First-principles data

PBE0-D3(BJ) run on the gas-phase reaction TaEtF4 → TaF4 + Et finished: d_reactant(Ta-C), leaving ligand = 2.123 Å, cumulative Wiberg-Mayer bond order of the leaving ligand to the remaining fragment = 0.94, relaxed bond stiffness (inverse compliance) of the bond being cleaved = 228 N/m, sum of Bader atomic charges over the leaving ligand in the reactant = -0.33 e, electronic dissociation energy with fragments kept at their geometries in the reactant = 350 kJ/mol
PBE0-D3(BJ) run on gas-phase reaction TaEt4 → TaEt3 + Et finished: d_reactant(Ta-C), leaving ligand = 2.138 Å, cumulative Wiberg-Mayer bond order of the leaving ligand to the remaining fragment = 0.90, relaxed bond stiffness (inverse compliance) of the bond being cleaved = 204 N/m, sum of Bader atomic charges over the leaving ligand in the reactant = -0.51 e, electronic dissociation energy with fragments kept at their geometries in the reactant = 372 kJ/mol